DFT results

crystal & space group & method & result \\
\hline
C2H12F6N2Si & C2/c & r2SCAN+rVV10 & 2p-projected electron count per N site in the occupied bands 4.1; occupied N 2p band center relative to the valence band maximum -5.25 eV; 1s-projected electron count per H site in the occupied bands 0.6; occupied H 1s band center relative to the valence band maximum -4.44 eV; 3p-projected electron count per Si site in the occupied bands 0.6; occupied Si 3p band center relative to the valence band maximum -3.86 eV \\
LiAuCm4O8 & Cmmm & r²SCAN & 5d-projected electron count per Au site in the occupied bands 8.7; occupied Au 5d band center relative to the valence band maximum -5.47 eV; Cm 6d electron count per atom (filled states) 1.2; occupied Cm 6d band center relative to the VBM -3.58 eV; Cm 5f electron count per atom (filled states) 7.1; occupied Cm 5f band center relative to the VBM -1.30 eV \\
(NH$_{4}$)$_{2}$Mg$_{3}$(SO$_{4}$)$_{3}$(OH)$_{2}$·2H$_{2}$O & Cmc2$_{1}$, orthorhombic & r2SCAN+rVV10 & 2p-projected electron count per O site in the occupied bands 5.0; occupied O 2p band center relative to the valence band maximum -2.87 eV \\
ScMgPdIn intermetallic & F-43m, cubic & r²SCAN & 5p-projected electron count per In site in the occupied bands 3.1; normalized first moment of the occupied In 5p projected density of states about E$_{F}$ -2.63 eV \\
MgGa$_{5}$O$_{8}$ (magnesium gallium oxide) & F-43m, cubic & r²SCAN & 4s-projected electron count per Ga site in the occupied bands 0.6; normalized first moment of the occupied Ga 4s projected density of states about E$_{F}$ -9.52 eV; 4p-projected electron count per Ga site in the occupied bands 0.8; normalized first moment of the occupied Ga 4p projected density of states about E$_{F}$ -8.02 eV; 2p-projected electron count per O site in the occupied bands 5.0; normalized first moment of the occupied O 2p projected density of states about E$_{F}$ -7.22 eV \\
Nb$_{3}$O$_{2}$Cl$_{5}$ & Pnnm, orthorhombic & r²SCAN & 4d-projected electron count per Nb site in the occupied bands 3.4; occupied Nb 4d band center relative to the valence band maximum -2.98 eV; 2p-projected electron count per O site in the occupied bands 4.8; occupied O 2p band center relative to the valence band maximum -4.95 eV; 3p-projected electron count per Cl site in the occupied bands 5.3; occupied Cl 3p band center relative to the valence band maximum -4.45 eV \\
CsNdP4O12 & P21/c & r²SCAN & 2p-projected electron count per O site in the occupied bands 5.0; occupied O 2p band center relative to the valence band maximum -2.58 eV \\
Co$_{2}$CuGe (cobalt copper germanide) & I4/mmm, tetragonal & r²SCAN & 3d-projected electron count per Co site in the occupied bands 8.0; normalized first moment of the occupied Co 3d projected density of states about E$_{F}$ -1.99 eV; 3d-projected electron count per Cu site in the occupied bands 9.7; normalized first moment of the occupied Cu 3d projected density of states about E$_{F}$ -3.21 eV; 4s-projected electron count per Ge site in the occupied bands 1.4; normalized first moment of the occupied Ge 4s projected density of states about E$_{F}$ -10.01 eV \\
AlCuGeS$_{4}$ & I-4, tetragonal & r²SCAN & 3p-projected electron count per S site in the occupied bands 4.7; occupied S 3p band center relative to the valence band maximum -3.30 eV \\
Sm$_{3}$Ru$_{2}$Ge$_{2}$ (samarium ruthenium germanide) & Pbcm, orthorhombic & r²SCAN & 4p-projected electron count per Ge site in the occupied bands 2.9; normalized first moment of the occupied Ge 4p projected density of states about E$_{F}$ -2.68 eV \\
La2Au3Ga & Imm2 & r²SCAN & 4s-projected electron count per Ga site in the occupied bands 1.3; normalized first moment of the occupied Ga 4s projected density of states about E$_{F}$ -6.58 eV; 4p-projected electron count per Ga site in the occupied bands 2.3; normalized first moment of the occupied Ga 4p projected density of states about E$_{F}$ -2.43 eV \\
C$_{14}$H$_{12}$Cl$_{3}$N$_{5}$Os & C2/c, monoclinic & r2SCAN+rVV10 & 1s-projected electron count per H site in the occupied bands 0.7; occupied H 1s band center relative to the valence band maximum -6.37 eV; 3p-projected electron count per Cl site in the occupied bands 5.5; occupied Cl 3p band center relative to the valence band maximum -2.11 eV \\
Y$_{2}$Pd$_{2}$Zn$_{3}$ intermetallic & C2/m, monoclinic & r²SCAN & 4d-projected electron count per Y site in the occupied bands 2.3; normalized first moment of the occupied Y 4d projected density of states about E$_{F}$ -2.34 eV; 4d-projected electron count per Pd site in the occupied bands 9.4; normalized first moment of the occupied Pd 4d projected density of states about E$_{F}$ -3.57 eV; 3d-projected electron count per Zn site in the occupied bands 10; normalized first moment of the occupied Zn 3d projected density of states about E$_{F}$ -7.41 eV \\
Rh$_{4}$IrZn intermetallic & Pmmm, orthorhombic & r²SCAN & 4d-projected electron count per Rh site in the occupied bands 8.3; normalized first moment of the occupied Rh 4d projected density of states about E$_{F}$ -2.92 eV; 5d-projected electron count per Ir site in the occupied bands 7.8; normalized first moment of the occupied Ir 5d projected density of states about E$_{F}$ -3.61 eV; 3d-projected electron count per Zn site in the occupied bands 10; normalized first moment of the occupied Zn 3d projected density of states about E$_{F}$ -7.25 eV \\
C$_{12}$H$_{22}$F$_{3}$OP & Cc, monoclinic & r2SCAN+rVV10 & 2p-projected electron count per O site in the occupied bands 4.7; occupied O 2p band center relative to the valence band maximum -2.69 eV; 2p-projected electron count per F site in the occupied bands 5.1; occupied F 2p band center relative to the valence band maximum -6.41 eV \\
LaTiRh intermetallic & P4/nmm, tetragonal & r²SCAN & 5d-projected electron count per La site in the occupied bands 2.4; normalized first moment of the occupied La 5d projected density of states about E$_{F}$ -1.66 eV; 4f-projected electron count per La site in the occupied bands 0.1; normalized first moment of the occupied La 4f projected density of states about E$_{F}$ -1.71 eV; 3d-projected electron count per Ti site in the occupied bands 2.8; normalized first moment of the occupied Ti 3d projected density of states about E$_{F}$ -1.89 eV \\
C$_{9}$H$_{16}$O$_{5}$Si$_{2}$ & C2/c, monoclinic & r2SCAN+rVV10 & 1s-projected electron count per H site in the occupied bands 0.8; occupied H 1s band center relative to the valence band maximum -5.21 eV; 3p-projected electron count per Si site in the occupied bands 1.2; occupied Si 3p band center relative to the valence band maximum -4.92 eV; 2p-projected electron count per C site in the occupied bands 3.0; occupied C 2p band center relative to the valence band maximum -3.93 eV \\
C8H8CuN2O6 & P21/c & r2SCAN+rVV10 & 2p-projected electron count per N site in the occupied bands 3.6; occupied N 2p band center relative to the valence band maximum -3.51 eV; 1s-projected electron count per H site in the occupied bands 0.5; occupied H 1s band center relative to the valence band maximum -5.88 eV; 3d-projected electron count per Cu site in the occupied bands 9.2; occupied Cu 3d band center relative to the valence band maximum -1.78 eV \\
Ni$_{3}$AsP & P2$_{1}$/c, monoclinic & r²SCAN & 3p-projected electron count per P site in the occupied bands 3.8; normalized first moment of the occupied P 3p projected density of states about E$_{F}$ -5.75 eV \\
Fr$_{2}$Te$_{2}$Se$_{3}$ & C2/m, monoclinic & r2SCAN+rVV10 & 5s-projected electron count per Te site in the occupied bands 1.9; normalized first moment of the occupied Te 5s projected density of states about E$_{F}$ -11.36 eV; 5p-projected electron count per Te site in the occupied bands 3.9; normalized first moment of the occupied Te 5p projected density of states about E$_{F}$ -3.25 eV; 4p-projected electron count per Se site in the occupied bands 4.6; normalized first moment of the occupied Se 4p projected density of states about E$_{F}$ -2.56 eV \\
PdRb$_{2}$PoO$_{6}$ & P-3m1, trigonal & r²SCAN & 2p-projected electron count per O site in the occupied bands 4.9; occupied O 2p band center relative to the valence band maximum -1.86 eV \\
C$_{14}$H$_{10}$O$_{4}$ & P2/c, monoclinic & r2SCAN+rVV10 & 2p-projected electron count per C site in the occupied bands 2.7; occupied C 2p band center relative to the valence band maximum -4.99 eV; 1s-projected electron count per H site in the occupied bands 0.6; occupied H 1s band center relative to the valence band maximum -6.18 eV; 2p-projected electron count per O site in the occupied bands 4.6; occupied O 2p band center relative to the valence band maximum -4.54 eV \\
MgNi$_{8}$ intermetallic & I4/mmm, tetragonal & r²SCAN & 3d-projected electron count per Ni site in the occupied bands 8.9; normalized first moment of the occupied Ni 3d projected density of states about E$_{F}$ -2.14 eV \\
La4Co3Al16 & P4/mmm & r²SCAN & 5d-projected electron count per La site in the occupied bands 2.8; normalized first moment of the occupied La 5d projected density of states about E$_{F}$ -2.39 eV; 4f-projected electron count per La site in the occupied bands 0.2; normalized first moment of the occupied La 4f projected density of states about E$_{F}$ -1.45 eV; 3d-projected electron count per Co site in the occupied bands 8.0; normalized first moment of the occupied Co 3d projected density of states about E$_{F}$ -1.61 eV \\